First-principles data

At the DFT-PBEsol level, orthorhombic MgSn₂S₂Se [Immm, #71] shows an energy of formation of -0.7 eV/atom.